Compound; Symmetry; Method; Result
Mg2TaVO6; P21/m; r2SCAN+U; "hole eff. mass (3° from c) 6.4 m_e; mh* (3° from a*) 9.7 m_e; mh* (∥ b) 22 m_e"
Cs3NaTh2S6; #12; r2SCAN+rVV10; "mh* (∥ b) 2.3 m_e; mh* along [101] 2.9 m_e; hole mass 8° off [10−1] 3.6 m_e"
K2Mg2InCl7; #139; r2SCAN+rVV10; ab-plane hole mass 0.95 m_e
MnCr2O4; #62; r2SCAN+U; "hole mass parallel to the c-axis 6.9 m_e; mh* (∥ b) 7.4 m_e; a-axis hole effective mass 24 m_e"
RbK3In2Cl6; C2/m; r2SCAN+rVV10; "hole eff. mass (27° from c) 11 m_e; mh* (∥ b) 11 m_e; hole mass 14° off [101] 16 m_e"
Tl2PrPmSe4; #10; r2SCAN+rVV10; "hole effective mass perpendicular to the ab plane 0.19 m_e; mh* (∥ b) 0.38 m_e; a-axis hole effective mass 0.38 m_e"
C2H4LiO5P; #14; r2SCAN+rVV10; "mh* (2° from a*) 8.0 m_e; hole eff. mass (2° from c) 23 m_e; mh* (∥ b) 44 m_e"
C2H14N6O6P2Zn; #43; r2SCAN+rVV10; "hole mass parallel to the c-axis 5.8 m_e; mh* (∥ b) 6.2 m_e; a-axis hole effective mass 8.4 m_e"
K2Ce(PO4)2; #141; r2SCAN; "ab-plane hole mass 2.0 m_e; hole mass parallel to the c-axis 6.2 m_e"
MnB4O7; #63; r2SCAN+U; "a-axis hole effective mass 24 m_e; hole mass parallel to the c-axis 33 m_e"
Sr2AlHO3; #107; r2SCAN; ab-plane hole mass 0.87 m_e
BaBe2As2; #139; r2SCAN; "ab-plane hole mass 0.26 m_e; hole mass parallel to the c-axis 0.97 m_e"